DFT results

Within HSE06, Mn4P (manganese phosphide) (space group Pm-3m) (remark: not the ground state) is found to have a net magnetic moment μ of 3.1 μB/atom.